Calculated properties

* a-InGaZnO$_{4}$, reaction Ga-O + HCl → Ga-Cl + H-O of one molecule with one Ga-O bond, one scissile bond of 1.91 Å chosen for a low-energy transition state and product, 5 O around the attacked Ga, 3 Ga around the leaving O at 125° and 131° to the scissile bond: PBE0-D3(BJ) on r2SCAN+rVV10 geometries (remark: the same calculation in r2SCAN+rVV10 missed its lab check on reaction energies; a learned potential made the glass; other bonds change too; the search is unsure in glasses with a metal; the molecule falls apart with no barrier; includes a lasting rearrangement of the glass) ΔE$_{r}$ with respect to the isolated gas molecule and the empty glass host (exothermic if < 0) -0.65 eV
* gaseous Al(OH)(Me-amd)2, name: bis(N,N'-dimethylacetamidinato)(hydroxo)aluminium: binary-encounter-Bethe (BEB) theory on Hartree-Fock orbitals with an ωB97M-V threshold (remark: not checked against measurements) total cross section for ionization by electron impact at 8 eV 0.219 Å², total cross section for ionization by electron impact at 10 eV 1.08 Å², total cross section for ionization by electron impact at 12 eV 2.02 Å², total cross section for ionization by electron impact at 15 eV 4.48 Å², total cross section for ionization by electron impact at 20 eV 11.0 Å², total cross section for ionization by electron impact at 30 eV 21.3 Å²
* amorphous GaZnO_x (Ga/Zn = 1/2), O atom (neighbours Ga at 1.88 Å (which has 4 O), Zn at 1.90 Å (3 O), Zn at 1.94 Å (4 O), Zn at 2.31 Å (5 O); 2.48 Å from the defect) at an O vacancy holding one H (charge +1; as H on metal; the missing O was bonded to 1 Ga and 2 Zn; nearest metals Ga at 1.7 Å, Zn at 2.0 Å, Zn at 2.1 Å, Ga at 3.0 Å and Zn at 3.4 Å): HSE06 on r2SCAN geometries (remark: such values missed their lab check; a learned potential made the glass) ¹⁷O quadrupolar coupling constant C_Q 3.34 MHz, electric-field-gradient (EFG) asymmetry η 0.40
* amorphous In-Zn oxide (In:Zn = 1:5), O atom (bonded to 1 In and 3 Zn; 2.89 Å from the defect) at an O vacancy (charge +2; the missing O was bonded to 4 Zn; nearest metals Zn at 1.9 Å, Zn at 2.2 Å, Zn at 2.5 Å, Zn at 2.5 Å and Zn at 3.3 Å): HSE06 on r2SCAN geometries (remark: such values missed their lab check; a learned potential made the glass; the sign means little, as η is near 1) ¹⁷O quadrupolar coupling constant C_Q 2.81 MHz